Computed values

Q: What does r²SCAN+rVV10 give for Ba<sub>2</sub>MgHfS<sub>5</sub> in Cmc2<sub>1</sub>?
A: The m*<sub>h</sub>,b is 0.98 m0, the c-axis hole mass m<sub>h</sub>,c is 2.0 m0 and the hole effective mass along [100] is 2.7 m0.

Q: What does r²SCAN+rVV10 give for C<sub>6</sub>H<sub>3</sub>ClN<sub>2</sub>O<sub>5</sub> in P2<sub>1</sub>?
A: The m*<sub>h</sub>,b is 0.84 m0 and the m*<sub>h</sub> (∥ [101]) is 3.1 m0.